Within DFT-LDA, a 2D form of Bi2Te2Se is found to have an ionization energy of 5.53 eV. A 2D form of ZnSc2Se4 was studied in GGA-PBE, where its ionization energy equals 5.51 eV. A sheet of Cr2F3Cl3 (+2.4% uniaxial strain in its plane, at right angles to a shortest lattice vector) was studied in r²SCAN (remark: doubtful), where its ionization energy equals 7.08 eV. Within GGA-PBEsol, a sheet of MoSeTe (remark: doubtful) is found to have an ionization energy of 5.54 eV. Within GGA-PBEsol, a sheet of SnSb2Te4 is found to have an ionization energy of 4.88 eV. Within rSCAN, a sheet of MoSe2 (+2.4% uniaxial strain in its plane, at right angles to a shortest lattice vector) is found to have an ionization energy of 5.65 eV. Within GGA-PBE, a 2D form of sodium hexachloroniobate (+1.5% in-plane biaxial strain) is found to have an ionization energy of 7.74 eV. Within HSE06@PBE, a 2D form of HfSSe (+2% in-plane biaxial strain) is found to have an ionization energy of 6.48 eV. Within DFT-LDA, a sheet of SnMgO2 (remark: doubtful) is found to have an ionization energy of 5.46 eV. A sheet of Pb2SSe was studied in GGA-PBEsol (remark: doubtful), where its ionization energy equals 4.51 eV. A 2D form of Ga2SeS (uniaxial strain of +1% parallel to the shortest primitive vector) was studied in revTPSS (remark: doubtful), where its ionization energy equals 5.99 eV. Within GGA-PBEsol, a 2D form of tungsten disulfide is found to have an ionization energy of 5.73 eV. Within HSE06@PBE, a 2D form of Sb4Se3Te3 (remark: doubtful) is found to have an ionization energy of 5.13 eV. A 2D form of titanium disulfide was studied in RPBE, where its ionization energy equals 5.83 eV. A 2D form of indium monotelluride (+0.5% in-plane biaxial strain) was studied in HSE, where its ionization energy equals 5.80 eV. A 2D form of indium monosulfide was studied in rSCAN, where its ionization energy equals 6.01 eV. A 2D form of HfZrS2Se2 was studied in GGA-PBEsol, where its ionization energy equals 5.88 eV. Within DFT-LDA, a 2D form of GaSb3SeTe5 (remark: doubtful) is found to have an ionization energy of 5.05 eV. Within HSE06@PBE, a sheet of Bi3SbSe6 is found to have an ionization energy of 6.03 eV. A 2D form of InGaS2 was studied in PBEsol+SOC (remark: doubtful), where its ionization energy equals 6.53 eV. Within HSE, a sheet of Mg2Cd2I5Cl3 is found to have an ionization energy of 6.74 eV. A 2D form of WMoSe4 (-1.2% in-plane biaxial strain) was studied in GGA-PBEsol, where its ionization energy equals 5.21 eV. A sheet of GaTe was studied in GGA-PBEsol, where its ionization energy equals 5.01 eV. Within DFT-LDA, a 2D form of SnAs2Se2Te2 (remark: doubtful) is found to have an ionization energy of 4.90 eV. Within GGA-PBEsol, a 2D form of lead(II) iodide is found to have an ionization energy of 6.32 eV. Within DFT-LDA, a sheet of RuNiCl6 (-0.5% biaxial strain in its plane) is found to have an ionization energy of 6.23 eV. Within HSE06@PBE, a 2D form of SnSb2Se2Te2 (remark: doubtful) is found to have an ionization energy of 4.82 eV. Within HSE, a 2D form of Sn2S3Se (ε = +6% along the shortest lattice translation, zero transverse strain) is found to have an ionization energy of 7.19 eV. A sheet of Sb2SSeTe (+1.5% biaxial strain in its plane) was studied in DFT-LDA (remark: doubtful), where its ionization energy equals 5.22 eV. A 2D form of InGaSe2 was studied in PBE0@PBE (remark: doubtful), where its ionization energy equals 6.65 eV. Within GGA-PBE, a 2D form of chromium(III) chloride (+3% in-plane biaxial strain) is found to have an ionization energy of 6.83 eV. Within HSE, a 2D form of germanium diselenide (+3.2% in-plane biaxial strain) is found to have an ionization energy of 6.46 eV.